Simulation summary

HSE06 run on Au8Pd8PtRuBa6 in P2, No. 3 finished: theoretical energy gap = 0.00 eV
HSE06 run on (010) Al3NiCoIr surface in Amm2, No. 38, film thickness 6.2 Å finished: theoretical energy gap = 0.00 eV
PBEsol run on In5P2As2Sb in Cm, (010) surface, 6.5 Å film finished: theoretical energy gap = 0.38 eV
SCAN run on InAgMg2Se4 in I-42m, No. 121 finished: theoretical energy gap = 1.62 eV
PBEsol run on (100) MnMg2Se3 surface in Imm2, No. 44, film thickness 6.3 Å (remark: not the ground state) finished: theoretical energy gap = 0.81 eV
HSE06 run on (100) Ta4N5 surface in I4/m, No. 87, film thickness 13.6 Å finished: theoretical energy gap = 0.00 eV
r²SCAN run on (10-10) Ga2ZnY3 surface in P-3m1, No. 164, film thickness 8.6 Å finished: theoretical energy gap = 0.00 eV
r2SCAN50 run on Bi4Ca4O8I3Br in Cm, No. 8 finished: theoretical energy gap = 6.48 eV
r²SCAN run on (110) Zn2PtCo surface in Fm-3m, No. 225, film thickness 8.3 Å finished: theoretical energy gap = 0.00 eV
PBEsol+DMFT run on (101) Ru3WSi2 surface in P4/mmm, No. 123, film thickness 11.0 Å finished: theoretical energy gap = 0.00 eV
PBEsol run on (11-20) Hf2CBi surface in P6_3/mmc, No. 194, film thickness 3.4 Å finished: theoretical energy gap = 0.00 eV
r2SCAN+D3(BJ) run on NbPd2 in I4/mmm, (100) surface, 10.0 Å film finished: theoretical energy gap = 0.00 eV
r²SCAN run on VBiO3 in Pnma, (100) surface, 5.6 Å film finished: theoretical energy gap = 0.25 eV
TM run on Al5Se8 in F-43m, (001) surface, 15.6 Å film finished: theoretical energy gap = 0.00 eV
HSE06 run on (0001) Cu8Ag surface in R-3, No. 148, film thickness 12.5 Å finished: theoretical energy gap = 0.00 eV
PBEsol run on Zn2PdIr2FeTi2 in P-4m2, No. 115 finished: theoretical energy gap = 0.00 eV
HSE06 run on (11-20) ZnCdMg2Se4 surface in P3m1, No. 156, film thickness 8.3 Å finished: theoretical energy gap = 3.07 eV
TM run on (110) Cr2MoNbC2 surface in P4mm, No. 99, film thickness 6.5 Å finished: theoretical energy gap = 0.00 eV
HISS run on (100) GdCsTe4 surface in P4/nbm, No. 125, film thickness 10.2 Å finished: theoretical energy gap = 1.66 eV
HSE06 run on (11-20) Ga3ZnCo4 surface in R-3m, No. 166, film thickness 8.0 Å finished: theoretical energy gap = 0.00 eV
TASK run on (11-20) GaInO2 surface in R-3m, No. 166, film thickness 9.0 Å finished: theoretical energy gap = 0.24 eV
optB88-vdW run on Ti5WGe2Si2 in Cmmm, (010) surface, 4.4 Å film finished: theoretical energy gap = 0.00 eV
HSE06 run on (11-20) Al3AgNi surface in R3m, No. 160, film thickness 5.7 Å finished: theoretical energy gap = 0.00 eV
HISS run on SiS2 (silicon disulfide), thin (010)-oriented layer, ca. 12 Å thick, outermost sulfur exchanged for oxygen finished: theoretical energy gap = 4.71 eV